{"formula": "MgCd4S5", "sg": "I-4", "case": "holes", "xc": "HSE06+SOC", "thermoelectric power at 600 K and a carrier density of 1e+18 cm⁻³ [μV K⁻¹]": 703, "thermoelectric power at 600 K and a carrier density of 1e+19 cm⁻³ [μV K⁻¹]": 505, "thermoelectric power at 600 K and a carrier density of 1e+20 cm⁻³ [μV K⁻¹]": 310, "thermoelectric power at 600 K and a carrier density of 1e+21 cm⁻³ [μV K⁻¹]": 134}
{"formula": "Ni(VO)2(PO4)2·4H2O", "sg": "I4/m", "xc": "r²SCAN+U", "magnetic moment per atom [Bohr magnetons per atom]": 0.15}
{"formula": "Sr3ErRhO6", "sg": "R-3c", "xc": "r2SCAN meta-GGA", "one-dimensional r.m.s. amplitude of vibration of strontium atoms at 298 K [angstrom]": 0.074, "one-dimensional r.m.s. amplitude of vibration of erbium atoms at 298 K [angstrom]": 0.061, "one-dimensional r.m.s. amplitude of vibration of rhodium atoms at 298 K [angstrom]": 0.055, "one-dimensional r.m.s. amplitude of vibration of oxygen atoms at 298 K [angstrom]": 0.081}
{"formula": "Ag3InF6", "sg": "R-3c", "xc": "r2SCAN meta-GGA", "static dielectric constant ε0": 7.2}
{"formula": "Cu3VO4", "sg": "I-42m", "xc": "r²SCAN+SOC", "remark": "The undoped crystal's own electrons and holes change the coefficient by 10 μV/K or more up to 10²⁰ per cm³ at 600 K and up to 10²⁰ at 900 K, and the second set's often at heavier doping and lower temperature too. Those values, of which some even have their sign reversed, hang on the gap, and on giving electrons and holes the same relaxation time. r2SCAN usually makes a gap too narrow. HSE06 gives these bands a gap of 1.79 eV", "intrinsic carrier concentration ni at T = 300 K [cm⁻³]": 2e+16, "intrinsic carrier concentration ni at T = 600 K [cm⁻³]": 3.8e+18, "intrinsic carrier concentration ni at T = 900 K [cm⁻³]": 2.9e+19}
{"formula": "SrCrF6", "sg": "C2/m", "xc": "r²SCAN+U", "bulk modulus B [GPa]": 68}
{"formula": "BaIrO3", "sg": "C2/c", "xc": "r2SCAN meta-GGA", "remark": "may be too low, without LO-TO splitting", "phonon cut-off frequency ν_max [cm^-1]": 629}
{"formula": "Hf3Ge2", "sg": "P4/mbm", "xc": "r2SCAN meta-GGA", "phonon contribution to the Helmholtz free energy (T = 50 K) [meV/atom]": 27, "phonon contribution to the Helmholtz free energy (T = 100 K) [meV/atom]": 23, "phonon contribution to the Helmholtz free energy (T = 200 K) [meV/atom]": 3, "phonon contribution to the Helmholtz free energy (T = 298 K) [meV/atom]": -28, "phonon contribution to the Helmholtz free energy (T = 600 K) [meV/atom]": -169, "phonon contribution to the Helmholtz free energy (T = 1000 K) [meV/atom]": -414}
{"formula": "La4NiO8", "sg": "Cmmm", "xc": "r²SCAN+U", "dNN(Ni–O) [angstrom]": 1.82, "dNN(La–O) [angstrom]": 2.27}
{"formula": "Li2ZrF6", "sg": "P-31m", "case": "absolute temperature 300 K", "xc": "r2SCAN meta-GGA", "third-order force as a percentage of the second-order force for classical thermal displacements": 21, "percentage share of four-phonon interactions in the scattering of heat-conducting phonons": 11, "percentage of κ_lat carried by phonon coherences": 12}
{"formula": "MgBeTe2", "sg": "P-4m2", "xc": "r²SCAN+rVV10 and r²SCAN", "phonon frequency ω of the mode with the highest Raman intensity [cm^-1]": 74, "percent area of the most intense Raman band": 31, "scattering efficiency of the most intense Raman band [×10⁻⁹ per cm per sr]": 180, "combined scattering efficiency of all Raman-active modes [×10⁻⁹ per cm per sr]": 590, "⟨ε∞⟩": 5.93}
{"formula": "NaZn13-type BaCu13", "xc": "r2SCAN meta-GGA", "mean on-site interatomic force constant (IFC) for Ba [N/m]": 81, "mean on-site interatomic force constant (IFC) for Cu [N/m]": 105}
{"formula": "NaLiNi(PO4)F", "sg": "P21/c", "xc": "r²SCAN+U", "mean on-site interatomic force constant (IFC) for Na [N/m]": 47, "mean on-site interatomic force constant (IFC) for Li [N/m]": 68, "mean on-site interatomic force constant (IFC) for Ni [N/m]": 216, "mean on-site interatomic force constant (IFC) for P [N/m]": 1020, "mean on-site interatomic force constant (IFC) for O [N/m]": 340, "mean on-site interatomic force constant (IFC) for F [N/m]": 114}
{"formula": "Sn4TeSe2S", "sg": "P2/m", "case": "free holes", "xc": "HSE06+SOC", "maximum power factor divided by relaxation time at 600 K with a Seebeck coefficient magnitude of at least 100 μV/K [×10¹⁰ W/(m K² s)]": 64}
{"formula": "La2Te4SeS", "sg": "Amm2", "xc": "r²SCAN+rVV10", "remark": "without LO-TO splitting", "highest optical phonon frequency at Γ [cm^-1]": 229}
{"formula": "Cu2SiSe2S", "sg": "Cmc21", "xc": "r2SCAN meta-GGA", "rms displacement u_rms of Cu along [100] at T = 298 K [angstrom]": 0.131, "u_rms(Cu) along b at 298 K [angstrom]": 0.124, "298 K rms displacement ⟨u_c²⟩^(1/2) of copper atoms [angstrom]": 0.117, "rms displacement u_rms of Si along [100] at T = 298 K [angstrom]": 0.087, "u_rms(Si) along b at 298 K [angstrom]": 0.088, "298 K rms displacement ⟨u_c²⟩^(1/2) of silicon atoms [angstrom]": 0.087}
{"formula": "In4AsP3", "sg": "Amm2", "xc": "r²SCAN+rVV10", "phonon cut-off frequency ν_max [cm^-1]": 338, "maximum ωLO(Γ) [cm^-1]": 335, "centroid of the phonon DOS [cm^-1]": 192, "Debye temperature θD from the average phonon frequency [K]": 368, "width of the largest phonon bandgap [cm^-1]": 64, "energy of zero-point lattice vibrations [meV/atom]": 35.6}
{"formula": "PtAlO4", "sg": "I41md", "xc": "HSE06 hybrid DFT", "electronic dielectric constant": 16.3, "refractive index n": 4.04, "Δn": 1.049, "reflectance R (hν < Eg)": 0.364, "electronic polarizability volume [Å³ per formula unit]": 11.8}
{"formula": "AgZnVO4", "sg": "I-4", "case": "free holes", "xc": "HSE06+SOC", "remark": "The holes are so heavy that they may hop rather than move in bands, which the calculation assumes", "thermoelectric power at 600 K and a carrier density of 1e+18 cm⁻³ [μV K⁻¹]": 871, "thermoelectric power at 600 K and a carrier density of 1e+19 cm⁻³ [μV K⁻¹]": 673, "thermoelectric power at 600 K and a carrier density of 1e+20 cm⁻³ [μV K⁻¹]": 474, "thermoelectric power at 600 K and a carrier density of 1e+21 cm⁻³ [μV K⁻¹]": 274}
{"formula": "InSe", "sg": "I4/mmm", "xc": "r²SCAN+SOC", "remark": "The undoped crystal's own electrons and holes change the coefficient by 10 μV/K or more up to 10²⁰ per cm³ at 300 K, up to 10²⁰ at 600 K and up to 10²⁰ at 900 K, and the second set's often at heavier doping and lower temperature too. Those values, of which some even have their sign reversed, hang on the overlap, and on giving electrons and holes the same relaxation time. r2SCAN can close a real gap. HSE06 gives these bands a gap of 0.13 eV", "intrinsic S at T = 300 K (DOS scattering model) [μV K⁻¹]": -21, "intrinsic S at T = 600 K (DOS scattering model) [μV K⁻¹]": -45, "intrinsic S at T = 900 K (DOS scattering model) [μV K⁻¹]": -62}
{"formula": "Ba(PF6)2", "sg": "P1", "xc": "r²SCAN+rVV10", "remark": "without LO-TO splitting", "highest optical phonon frequency at Γ [cm^-1]": 948}
{"formula": "Sr2MgWN4", "sg": "Pmmn", "xc": "r2SCAN meta-GGA", "remark": "has imaginary modes", "frequency of the most unstable phonon mode [cm^-1]": -39, "phonon cut-off frequency ν_max [cm^-1]": 968, "maximum ωLO(Γ) [cm^-1]": 968}
{"formula": "Sr3CdPtO6", "sg": "R-3c", "case": "absolute temperature 600 K", "xc": "r2SCAN meta-GGA", "lattice thermal conductivity κL in the a direction [W/(m K)]": 2.0, "κ_lat (b axis) [W/(m K)]": 2.0, "κL along c [W/(m K)]": 3.0}
{"formula": "NdTm3S6", "sg": "P21/m", "xc": "r2SCAN meta-GGA", "rms displacement u_rms of S along [100] at T = 298 K [angstrom]": 0.084, "u_rms(S) along b at 298 K [angstrom]": 0.085, "298 K rms displacement ⟨u_c²⟩^(1/2) of sulfur atoms [angstrom]": 0.083}
{"formula": "Zr3Cu4Si4", "sg": "Immm", "xc": "r2SCAN meta-GGA", "Fermi velocity vF (rms) [×10⁶ m/s]": 0.40, "ħω_ln [meV]": 16, "root-mean-square phonon energy ħω_2 weighted by electron–phonon coupling [meV]": 22, "electron-phonon coupling constant λ times mean square phonon energy [meV²]": 230, "phonon energy at which the cumulative electron-phonon coupling λ(ω) reaches half its total [meV]": 17, "maximum phonon energy [meV]": 50}
{"formula": "CaAu4Cd2", "sg": "I4/mmm", "xc": "r2SCAN meta-GGA", "Drude plasma frequency in the a direction [eV]": 5.7, "ωp (E ∥ c) [eV]": 5.4}
{"formula": "MgGaAlTe4", "sg": "I-4", "xc": "r²SCAN+SOC", "intrinsic S at T = 900 K (DOS scattering model) [μV K⁻¹]": -765}
{"formula": "SnSiO3", "sg": "R-3", "case": "electrons as charge carriers", "xc": "HSE06+SOC", "thermoelectric power at 600 K and a carrier density of 1e+18 cm⁻³ [μV K⁻¹]": -691, "thermoelectric power at 600 K and a carrier density of 1e+19 cm⁻³ [μV K⁻¹]": -492, "thermoelectric power at 600 K and a carrier density of 1e+20 cm⁻³ [μV K⁻¹]": -294, "thermoelectric power at 600 K and a carrier density of 1e+21 cm⁻³ [μV K⁻¹]": -103}
{"formula": "BiSbS3", "sg": "Pnma", "case": "free holes", "xc": "r²SCAN+SOC", "remark": "The undoped crystal's own electrons and holes change the coefficient by 10 μV/K or more up to 10¹⁸ per cm³ at 900 K, and the second set's often at heavier doping and lower temperature too. Those values hang on the gap, and on giving electrons and holes the same relaxation time. r2SCAN usually makes a gap too narrow. HSE06 gives these bands a gap of 1.39 eV", "thermoelectric power at 600 K and a carrier density of 1e+18 cm⁻³ [μV K⁻¹]": 732, "thermoelectric power at 600 K and a carrier density of 1e+19 cm⁻³ [μV K⁻¹]": 534, "thermoelectric power at 600 K and a carrier density of 1e+20 cm⁻³ [μV K⁻¹]": 337, "thermoelectric power at 600 K and a carrier density of 1e+21 cm⁻³ [μV K⁻¹]": 146}
{"formula": "KCu3Se2", "sg": "C2/m", "xc": "r²SCAN+SOC", "remark": "The undoped crystal's own electrons and holes change the coefficient by 10 μV/K or more up to 10¹⁹ per cm³ at 600 K and up to 10²⁰ at 900 K, and the second set's often at heavier doping and lower temperature too. Those values, of which some even have their sign reversed, hang on the gap, and on giving electrons and holes the same relaxation time. r2SCAN usually makes a gap too narrow. HSE06 gives these bands a gap of 1.02 eV", "undoped Seebeck coefficient along the third-best conducting direction at 300 K [μV K⁻¹]": -560, "undoped Seebeck coefficient along the third-best conducting direction at 600 K [μV K⁻¹]": -263, "undoped Seebeck coefficient along the third-best conducting direction at 900 K [μV K⁻¹]": -168}
{"formula": "MnCoGe", "sg": "P3m1", "xc": "DFT (PBEsol)", "electrical resistivity at 300 K [μΩ-cm]": 49.0}
{"formula": "BaMg5Sb4", "sg": "P-3m1", "xc": "HSE06+SOC", "intrinsic carrier concentration ni at T = 600 K [cm⁻³]": 6.5e+16, "intrinsic carrier concentration ni at T = 900 K [cm⁻³]": 1.1e+18}